GGA-PBEsol run on Ni grain-boundary diffusion in the (11-24)[1-100] symmetric tilt GB of HCP Ru (remark: the same calculation in r2SCAN missed its lab check) finished: Q along [1-100] (formation + migration) = 2.58 eV, Q along [22-4-3] (formation + migration) = 2.25 eV, activation energy difference relative to bulk diffusion, along the easiest direction = -2.86 eV, activation energy of the triple product sδD_gb minus that of bulk diffusion (easiest direction) = -3.28 eV
GGA-PBEsol run on GB diffusion of C in fcc Rh, Σ9 (114)[1-10] symmetric tilt boundary (remark: the same calculation in r2SCAN missed its lab check) finished: Q along [1-10] (formation + migration) = 0.91 eV, Q along [22-1] (formation + migration) = 2.20 eV, activation energy difference relative to bulk diffusion, along the easiest direction = -0.90 eV, activation energy of the triple product sδD_gb minus that of bulk diffusion (easiest direction) = -1.46 eV
RPBE run on oxygen grain-boundary diffusion along the CSL Σ5 (310)[001] symmetric tilt boundary in face-centred cubic iridium (remark: the same calculation in r2SCAN missed its lab check) finished: Q along [001] (formation + migration) = 1.35 eV, Q along [1-30] (formation + migration) = 0.93 eV, activation energy difference relative to bulk diffusion, along the easiest direction = -1.70 eV, activation energy of the triple product sδD_gb minus that of bulk diffusion (easiest direction) = -3.11 eV